Simulation summary

| crystal | space group | system | functional | result |
|---|---|---|---|---|
| orthorhombic ZrHf$_{3}$N$_{4}$ | Pmm2, no. 25 | on the lattice of Hf3TiN4 | OFR2 | density of states within about 0.2 eV of the Fermi energy 0.257 states/eV per atom |
| CaLaCuGa | F-43m | - | MS-B86bl | density of states within about 0.2 eV of the Fermi energy 0.665 states/eV per atom; average electron speed at the Fermi level 4.509 10⁵ m/s |
| Ga3Al2AsSb4 | R3m | - | MS1 | density of states within about 0.2 eV of the Fermi energy 0.032 states/eV per atom |
| tetragonal NiCaGeSi$_{2}$ | I4mm, no. 107 | - | vdW-DF3-opt2 | density of states within about 0.2 eV of the Fermi energy 0.283 states/eV per atom |
| tetragonal ZnHfMg | I4mm, no. 107 | - | OFR2 | density of states within about 0.2 eV of the Fermi energy 0.590 states/eV per atom; average electron speed at the Fermi level 4.577 10⁵ m/s |
| TaZr2 | Cmmm | on the lattice of TaNb2 | GGA-PBEsol | density of states within about 0.2 eV of the Fermi energy 1.487 states/eV per atom; directionally averaged bare plasma frequency 7.116 eV; orientationally averaged ρλ figure of merit 4.964 10⁻¹⁶ Ω m² |
| orthorhombic GeTe (germanium monotelluride) | Cmcm, no. 63 | - | rVV10 | density of states within about 0.2 eV of the Fermi energy 0.284 states/eV per atom; average electron speed at the Fermi level 4.407 10⁵ m/s |
| TiMo5 | Cmmm | - | HSE03 | density of states within about 0.2 eV of the Fermi energy 0.395 states/eV per atom |
| B1 zirconium monocarbide | - | -2% uniaxial strain along [111] | HSE | density of states within about 0.2 eV of the Fermi energy 0.106 states/eV per atom; strain energy 6.937 meV atom⁻¹; uniaxial stress σ (positive in tension) -8.514 GPa |
| H2Hg2O3 | P-3m1 | on the lattice of H2Cd2O3 | rVV10 | density of states within about 0.2 eV of the Fermi energy 0.279 states/eV per atom |
| tetragonal GaZn$_{2}$Nb | P4/mmm, no. 123 | - | BEEF-vdW | density of states within about 0.2 eV of the Fermi energy 0.226 states/eV per atom; average electron speed at the Fermi level 7.047 10⁵ m/s; Voigt–Reuss–Hill shear modulus 77.53 GPa; E$_{Hill}$ 191.6 GPa; elastic stiffness c11 213.9 GPa; elastic stiffness c12 81.14 GPa |
| tetragonal Cu$_{3}$RhTi$_{4}$ | P4mm, no. 99 | - | DFT-LDA | density of states within about 0.2 eV of the Fermi energy 0.671 states/eV per atom |
| orthorhombic W$_{2}$Zr$_{2}$C$_{3}$ | Imm2, no. 44 | on the lattice of Ti2W2C3 | GGA-PBEsol | density of states within about 0.2 eV of the Fermi energy 0.370 states/eV per atom |
| BaCaSr4In2O2 | I4/mmm | - | r²SCAN+D3(BJ) | density of states within about 0.2 eV of the Fermi energy 0.736 states/eV per atom |
| tetragonal Hf$_{3}$Si$_{2}$ | P4/mbm, no. 127 | -3% biaxial strain in the (110) plane | AM05 | density of states within about 0.2 eV of the Fermi energy 0.635 states/eV per atom; strain energy 30.92 meV atom⁻¹; direction-averaged in-plane stress σ$_{ip}$ (positive for tension) -9.941 GPa |
| hexagonal AlZn$_{4}$Pt$_{2}$Si | P-6m2, no. 187 | - | GGA-PBEsol | density of states within about 0.2 eV of the Fermi energy 0.159 states/eV per atom; Voigt–Reuss–Hill shear modulus 53.70 GPa; E$_{Hill}$ 143.3 GPa; elastic stiffness c11 257.6 GPa; elastic stiffness c12 147.4 GPa; elastic stiffness c13 57.48 GPa |